Crystal & Symmetry & Theory & Result \\
\hline
Zr2SSe2Te & P3m1 & vdW-DF-cx & average DOS within approximately ±0.2 eV of the Fermi level 0.213 states/eV per atom \\
rhombohedral KSbTe$_{2}$ & R3m & r2SCAN & unit-cell parameter a 4.466 Å; c 25.06 Å; ρ 4.788 g/cm^3; mean nearest-neighbour distance 3.213 Å \\